Simulation summary

Formula & Space group & Functional & Result \\
\hline
Sc6CAs2 & P2_1/c & r2SCAN & NN Sc–C separation 2.25 Å; NN Sc–As separation 2.71 Å \\
V-Mo-Cr compound V2Mo3Cr4 & P-3m1 & r2SCAN & NN V–Cr separation 2.55 Å; NN Mo–Cr separation 2.58 Å \\
BaAu2SiS4 & I222 & r2SCAN+rVV10 & NN Si–S separation 2.15 Å; NN Au–S separation 2.34 Å; NN Ba–S separation 3.25 Å \\
Ti-Ir-Al compound TiIrAl3 & Pm-3m & r2SCAN & NN Ir–Al separation 2.57 Å; shortest Al–Al distance 2.73 Å; NN Ti–Al separation 2.76 Å \\
Fr2Cu3NiF10 & P-1 & r2SCAN+U & NN Cu–F separation 1.85 Å; NN Ni–F separation 1.99 Å; NN Fr–F separation 2.95 Å \\
C5H10Cl2O2 & Cc & r2SCAN+rVV10 & NN H–O separation 0.99 Å; NN C–H separation 1.09 Å; shortest C–C distance 1.52 Å; NN C–Cl separation 1.80 Å \\
Cs3K3GeI8 & R-3m & r2SCAN+rVV10 & NN Ge–I separation 3.06 Å; NN K–I separation 3.48 Å; NN Cs–I separation 3.77 Å \\
zirconium chromium boride (ZrCrB) & P4/nmm & r2SCAN & NN Cr–B separation 2.26 Å; NN Zr–B separation 2.54 Å \\
tin vanadium oxide (SnV3O8) & P1 & r2SCAN+U & NN V–O separation 1.76 Å; NN Sn–O separation 2.01 Å \\
neodymium yttrium sulfide (NdYS3) & Pnma & r2SCAN & NN Y–S separation 2.74 Å; NN Nd–S separation 2.82 Å \\
Chevrel-type NpMo6Se8 & - & r2SCAN & NN Mo–Se separation 2.52 Å; NN Np–Se separation 2.88 Å \\
Zr2GeSiS2 & P-4m2 & r2SCAN & NN Ge–Si separation 2.54 Å; NN Zr–S separation 2.68 Å \\
CuMnAsO6 & P-31c & r2SCAN+U & NN As–O separation 1.83 Å; NN Mn–O separation 1.87 Å; NN Cu–O separation 2.05 Å \\
La-Pd-Ga compound La2Pd3Ga & Fmmm & r2SCAN & NN Pd–Ga separation 2.48 Å; NN La–Pd separation 3.16 Å \\
barium yttrium chromium nitride (BaY2CrN4) & Cmcm & r2SCAN & NN Cr–N separation 1.79 Å; NN Y–N separation 2.34 Å; NN Ba–N separation 2.92 Å \\
Ta-Nb-W compound Ta4Nb4W & I4/mmm & r2SCAN & NN Ta–W separation 2.80 Å; shortest Nb–Nb distance 2.83 Å \\